Calculated properties

Within LDA, ordered Mg$_{0.75}$Zn$_{0.25}$O (P$\bar{6}$m2) (at 3 GPa) is found to have an atomic volume of 10.5 Å³ per atom. Within r2SCAN, CoIr$_{7}$ (Fm$\bar{3}$m) is found to have an atomic volume of 13.9 Å³ per atom.